First-principles data

| Formula | Symmetry | Case | Method | Calculated E_gap [eV] |
|---|---|---|---|---|
| NaAuBaTeSe | P2 | - | DFT-HSE06 | 2.70 |
| Fe4HfSi3 | P4/mmm | - | PBEsol+DMFT | 0.00 |
| Ga3In2S2 | R-3m | - | DFT-HSE06 | 0.00 |
| LaInTe2 | R3m | under uniaxial strain of +2% in the [11-20] direction, other dimensions fixed | DFT (LDA) | 0.28 |
| Ba2AuAs | R-3m | - | DD-r2SCANH | 1.13 |
| CdZn3S3Te | P3m1 | -0.75% uniaxial strain along [1-100] | DD-r2SCANH | 1.52 |
| MnZn2CoSe4 | P-42m | uniaxially strained by +1.5% along [001] | HSE03 | 1.70 |
| B4PAsSb2 | Pmm2 | - | HISS | 1.17 |
| ordered CdS0.875Se0.125 | P3m1 | - | DFT-r2SCAN | 1.22 |
| MgCd5S4Se2 | Cm | - | DFT-HSE06 | 2.18 |
| Al2NP | Pmn2_1 | at the lattice parameters of Ga2NP | HISS | 1.54 |
| ordered AlAs0.25Sb0.75 | Amm2 | - | PBEsol0 | 1.77 |